With harmonic transition-state theory on r2SCAN+rVV10//rev-vdW-DF2, we obtain for the reaction Cu(hfac)(cod)* → Cu(hfac)* + cod* on Al-terminated θ-CuAl2(001) precovered with 1.6 CH3CH(CH2)CH3 per nm² (1.83 nm² cell, cod: 1,5-cyclooctadiene, hfac: hexafluoroacetylacetonate) (remark: the same calculation in rev-vdW-DF2 missed its lab check on clean surfaces' barriers; the surface itself rearranges; an adsorbed state may be short-lived; it may split as it lands; the layer has a lower arrangement that the search missed; the saddle has no imaginary mode on a rigid slab; the layer rearranges into a lower form than its reference; may be too fast, as any rise to the separated fragments isn't counted; further bonds break past the saddle) a log10 of the forward rate constant in s⁻¹ at 200 °C of -1.6, a log10 of the forward rate constant in s⁻¹ at 300 °C of 1.0 and a log10 of the forward rate constant in s⁻¹ at 400 °C of 2.9.

With r2SCAN, we obtain for an O atom (bonded to 1 Ga and 2 Zn; 2.92 Å from the defect) at an O vacancy holding one H (charge +1; as H on metal; the missing O was bonded to 1 Ga and 2 Zn; nearest metals Ga at 1.8 Å, Zn at 1.9 Å, Zn at 2.6 Å, Zn at 3.4 Å and Ga at 3.4 Å) in a-Ga-Zn-O (cation ratio Ga:Zn = 1:2) (remark: such values missed their lab check; a learned potential made the glass) a ¹⁷O quadrupole coupling constant (C_Q) of 5.31 MHz and an EFG asymmetry parameter η of 0.42.

Calculations on the reaction O-H* + FeCp2 → O-Fe(C5H5)* + CpH (first ligand exchange) on hydroxylated m-HfO₂(1̄11), OH_t = 2.3 nm⁻² and OH_br = 2.3 nm⁻² (t = terminal, br = bridging) (1.31 nm² cell) with rev-vdW-DF2//r2SCAN+rVV10 (remark: not checked against measurements) yield an adsorption energy prior to reaction, negative for binding of -0.67 eV, an overall reaction energy, from separated reactants to separated products of 1.73 eV and a reaction energy for the lowest-energy site found, between separated reactants and separated products of 1.23 eV.

Calculations on an ordered monolayer of the thiol C18H38S (R-SH → RS* + ½ H2, R = octadecyl) on pristine Ni(111) (3.85 molecules per nm², 1 per cell) with BEEF-vdW on rev-vdW-DF2 geometries (remark: not checked against measurements) yield an energy of reaction per attached molecule starting from the unfunctionalised substrate and the gas (negative if downhill) of -2.30 eV and a WF of the uncoated surface of 5.28 eV.

Calculations on a Cr atom occupying an Al lattice site in alpha-Al₂O₃ (charge +1, spin 1, about C1 symmetry, nucleus: Al with 6 O at 1.85 to 1.96 Å, 3.26 Å from the atom with the most spin, mean of 2 alike) with DD-PBE0 on HSE06 geometries (remark: the isotropic part lacks core polarization) yield a ²⁷Al isotropic hyperfine coupling constant of 3.79 MHz and a ²⁷Al dipolar hyperfine coupling b (A_∥ = a_iso + 2b) of 0.80 MHz.

With RPBE//rev-vdW-DF2, we obtain for the reaction H2O* → OH* + H* on Ir(111) precovered with 2.9 CH2CHCH2 per nm² (1.03 nm² cell) an activation energy (E_a) relative to the adsorbed reactant state of 0.92 eV and an E_a of the reverse step, with the products adsorbed apart as the reference of 0.53 eV.

With PBE0-D3(BJ)/SMD//B3LYP-D4, we obtain for oxidation of the Si-Si bond of cluster-model SiGe, SiF₃-Si(SiH₃)(GeH₃)₂, by peracetic acid (PAA) in water (3 further explicit waters, etchant at 1 mol/L, multistep oxidation) (remark: this method missed its lab check) a ΔG‡ at 25 °C (maximum rise in G from the reactants or any prior minimum) of 39.4 kJ mol⁻¹ and a log10 of the Eyring rate constant per bond (s⁻¹) at 25 °C and 1 M etchant of 5.9.

With r2SCAN+rVV10, we obtain for the band of the umbrella of CH3 bonded to C (mixed with the C-C stretch of CH2 bonded to C and Ru; 4 modes per cell) at the reacting site after the step O-H* + Ru(EtCp)(dmpd) → O-Ru(dmpd)* + EtCpH (dmpd = 2,4-dimethylpentadienyl) on hydroxylated (101) face of α-cristobalite SiO₂ with 4.9 OH nm⁻² present as single silanols (1.6 nm² cell) (remark: the product may have lower forms) a share of the assigned vibration in the band of 50 %.